a-HfO₂ slab with 6.7 surface OH per nm², reaction [C5H7O2]* + MoCl5 → Cl* + [C5H7O2]MoCl4* at a full inhibitor layer of acetylacetone (enol) (bound by Hacac + OH* → C5H7O2* + H2O; 3.3 per nm²), 1.19 nm² supercell, gas pressure 10 Pa
functional: transition-state theory on optB88-vdW//r²SCAN+rVV10
remark: not checked against measurements; an electron may have moved between the precursor and the surface; one patch of a glass that a learned potential made; the adsorbed precursor is ionized, so this holds only at about one per cell; the product can fall back, so it assumes a further step that takes 1 s; with estimated vibrations
base-10 logarithm of the per-site net rate in s⁻¹ at 250 °C, assuming no competing reactions: -13.8
base-10 logarithm of the per-site net rate in s⁻¹ at 400 °C, assuming no competing reactions: -13.8
base-10 logarithm of the per-site net rate in s⁻¹ at 550 °C, assuming no competing reactions: -13.8

amorphous SiO2 with 4.1 OH per nm², reaction Ru(tmm)(CO)3 → Ru(tmm)(CO)2* + CO (Ru(tmm)(CO)3 = tricarbonyl(trimethylenemethane)ruthenium) at a full inhibitor layer of (dimethylamino)dimethyl(3,3,3-trifluoropropyl)silane (bound by SiMe2(C2H4CF3)(NMe2) + H* → SiC5H10F3* + C2H7N; 2.1 per nm²), less one molecule per cell,, 1.45 nm² cell
functional: r²SCAN+rVV10
remark: one patch of a glass that a learned potential made; the slab has a lower form
reacting Ru···O separation at the transition state: 2.72 Å
reacting Ru···C separation at the transition state: 2.85 Å

clean TiN(100) surface, reaction MoCl5 → MoCl5* (between the inhibitors) at a full inhibitor layer of 1,2-ethanedithiol (bound by ethanedithiol → C2H5S2* + ½ H2; 3.4 per nm²), simulation cell cross-section 1.78 nm²
functional: rev-vdW-DF2//r²SCAN+rVV10
remark: not checked against measurements; the inhibitors move aside, over an unknown barrier; the reference layer relaxed to a lower form; the top may be a constrained point on the way into the layer
transition-state energy relative to the separated reactants: -1.04 eV

Si(110) capped with one H on every top Si atom, compared with amorphous SiO₂ at 4.1 OH per nm², initial uptake of HfCl4 with no inhibitor, precursor pressure of 10 Pa
functional: transition-state theory on HSE06-D3(BJ)//r²SCAN+rVV10 (no better than guessing on published processes)
remark: r2SCAN+rVV10 missed its lab check on sticking probabilities; first steps on ideal surfaces, not a film's selectivity; one patch of a glass that a learned potential made; the limits are for a further step that takes 1 s or no time; the slab has a lower form; this approach missed its lab check on selectivity
lower limit of the decimal logarithm of the uptake rate on H-passivated Si(110) relative to that on SiO₂ at 150 °C: -22.7
lower limit of the decimal logarithm of the uptake rate on H-passivated Si(110) relative to that on SiO₂ at 250 °C: -19.2
lower limit of the decimal logarithm of the uptake rate on H-passivated Si(110) relative to that on SiO₂ at 350 °C: -16.7
upper limit of log10[r(Si(110)-H)/r(SiO₂)] at 150 °C: -14.6
upper limit of log10[r(Si(110)-H)/r(SiO₂)] at 250 °C: -12.6
upper limit of log10[r(Si(110)-H)/r(SiO₂)] at 350 °C: -11.2

a-Al₂O₃ slab with 7.2 surface OH per nm², reaction MoCl5 → MoCl4* + Cl* at a full inhibitor layer of FC6H4NH2 (bound by FC6H4NH2 + OH* → C6H5NF* + H2O; 3.6 per nm²), simulation cell cross-section 1.11 nm²
functional: r²SCAN+rVV10
remark: an unconfirmed saddle; one patch of a glass that a learned potential made; the slab has a lower form
QTAIM charge of the reacting Al atom at the transition state: 2.57 e
QTAIM charge of the reacting O atom at the transition state: -1.35 e
QTAIM charge of the reacting Mo atom at the transition state: 1.98 e
QTAIM charge of the reacting Cl atom at the transition state: -0.72 e

bare W(110) slab, HfCl4 adsorbed on a full inhibitor layer of pinacolborane (bound by HBpin → BC6H12O2* + ½ H2; 2.7 per nm²), simulation cell cross-section 1.48 nm²
functional: transition-state theory on r²SCAN+rVV10
remark: not checked against measurements; it binds more strongly between the inhibitors; rates may be too high at low temperature; with estimated vibrations
150 °C rate constant for desorption as the intact molecule, as log10(k/s⁻¹): 12.6

hydroxylated hexagonal La₂O₃(0001) (10.0 OH/nm²), reaction O-H* + HfCp(NMe2)3 → O-Hf(NMe2)3* + CpH (HfCp(NMe2)3 = (cyclopentadienyl)tris(dimethylamido)hafnium), simulation cell cross-section 1.20 nm²
functional: r²SCAN+rVV10
remark: not checked against measurements; other bonds change too; the slab has a lower form; the surface has many forms, and lower ones may exist
reaction energy from the separated reactants to the adsorbed products: -1.19 eV
overall reaction energy, separated reactants to separated products: -0.76 eV
product desorption energy: 0.43 eV

clean NiAl(110) surface, reaction MoO2Cl2 → MoOCl2* + O* at a full inhibitor layer of butanethiol (bound by BuSH → C4H9S* + ½ H2; 6.5 per nm²), less one molecule per cell,, simulation cell cross-section 0.92 nm²
functional: optB88-vdW//r²SCAN+rVV10
remark: not checked against measurements; from a constrained structure, not a true saddle; the inhibitors move aside, over an unknown barrier; the reference layer relaxed to a lower form; the top may be a constrained point on the way into the layer
transition-state energy relative to the separated reactants: -0.13 eV
ΔETS, inhibited minus uninhibited surface, each at its best site: 1.68 eV

clean c-TaN(100), distorted, reaction Ru(dmbd)(CO)3 → Ru(dmbd)(CO)2* + CO* (Ru(dmbd)(CO)3 = tricarbonyl(2,3-dimethylbutadiene)ruthenium), simulation cell cross-section 1.54 nm²
functional: r²SCAN+rVV10
remark: a structure isn't fully relaxed; an unconfirmed saddle; the ideal slab's distortion is peculiar to this cell
QTAIM charge of the reacting Ta atom at the transition state: 2.09 e
QTAIM charge of the reacting Ru atom at the transition state: 0.69 e
QTAIM charge of the reacting C atom at the transition state: 0.51 e

a-Si₃N₄ surface bearing 4.3 NH₂ groups and 4.3 NH groups per nm², reaction [C6H5O]* + Hf(NMe2)4 → NMe2* + [C6H5O]Hf(NMe2)3 (Hf(NMe2)4 = tetrakis(dimethylamido)hafnium) at a full inhibitor layer of phenol (bound by phenol → C6H5O* + H*; 1.7 per nm²), simulation cell cross-section 1.16 nm²
functional: optB88-vdW//r²SCAN+rVV10
remark: not checked against measurements; its edge-sharing tetrahedra may be unusually reactive; one patch of a glass that a learned potential made; the slab has a lower form
reaction energy from the separated reactants to the adsorbed products: -1.16 eV
overall reaction energy, separated reactants to separated products: -0.04 eV

bare Ru(0001) slab, reaction RuO4 → RuO3* + O* at a full inhibitor layer of butanoic acid (bound by nPrCOOH → C4H7O2* + ½ H2; 6.3 per nm²), less one molecule per cell,, simulation cell cross-section 1.57 nm²
functional: optB88-vdW//r²SCAN+rVV10
remark: not checked against measurements; the inhibitors move aside, over an unknown barrier
reaction energy from the separated reactants to the adsorbed products: -4.41 eV

amorphous MoO3 with 4.1 OH per nm² (a model of molybdenum's native oxide), reaction Ru(EtCp)2 → C14H17Ru* + H* (by C-H scission; Ru(EtCp)2 = bis(ethylcyclopentadienyl)ruthenium) at a full inhibitor layer of ethanol (bound by EtOH + OH* → C2H5O* + H2O; 3.4 per nm²), less one molecule per cell,, 1.46 nm² cell, gas at 10 Pa
functional: transition-state theory on r²SCAN+rVV10
remark: not checked against measurements; from a constrained structure, not a true saddle; its electronic state is in doubt; one patch of a glass that a learned potential made; the adsorbed precursor is ionized, so this holds only at about one per cell; the product can fall back, so it assumes a further step that takes 1 s; with estimated vibrations
base-10 logarithm of the per-site net rate in s⁻¹ at 150 °C, assuming no competing reactions: -3.1
base-10 logarithm of the per-site net rate in s⁻¹ at 250 °C, assuming no competing reactions: -2.7
base-10 logarithm of the per-site net rate in s⁻¹ at 350 °C, assuming no competing reactions: -3.8

bare Co(0001) slab, reaction Ru(EtCp)(dmpd) → C14H19Ru* + H* (by C-H scission; Ru(EtCp)(dmpd) = (2,4-dimethylpentadienyl)(ethylcyclopentadienyl)ruthenium), simulation cell cross-section 0.84 nm²
functional: r²SCAN+rVV10
remark: this method missed its lab check on barriers; crowded by its periodic images; the saddle may be that of another motion
transition-state energy relative to the separated reactants: -0.68 eV

Mo(110), with half a layer of O in threefold hollows (2×1), reaction MoO2Cl2 → MoO2Cl* + Cl*, 1.12 nm² cell
functional: r²SCAN+rVV10
remark: this method missed its lab check on barriers; a lower path may exist; its electronic state is in doubt; other bonds change too; the path was followed in a higher electronic state
transition-state energy relative to the separated reactants: -2.30 eV

amorphous Ta2O5 with 4.7 OH per nm², bis(cyclopentadienyl)dihydridomolybdenum adsorbed, 1.27 nm² cell
functional: transition-state theory on r²SCAN+rVV10
remark: not checked against measurements; one patch of a glass that a learned potential made; the slab has a lower form
Arrhenius activation energy Ea,des for desorption of the intact molecule, T = 250 °C: 1.22 eV
log10 of the desorption prefactor of the molecularly adsorbed species in s⁻¹ at 250 °C: 17.7
150 °C rate constant for desorption as the intact molecule, as log10(k/s⁻¹): 3.2
250 °C rate constant for desorption as the intact molecule, as log10(k/s⁻¹): 6.0
350 °C rate constant for desorption as the intact molecule, as log10(k/s⁻¹): 7.9
450 °C rate constant for desorption as the intact molecule, as log10(k/s⁻¹): 9.2

Ge(100)-(2×1):H with one H per dimer atom, reaction PCl3 → PCl2* + Cl*, simulation cell cross-section 1.28 nm²
functional: optB88-vdW//r²SCAN+rVV10
remark: not checked against measurements; other bonds change too
reaction energy from the separated reactants to the adsorbed products: -0.52 eV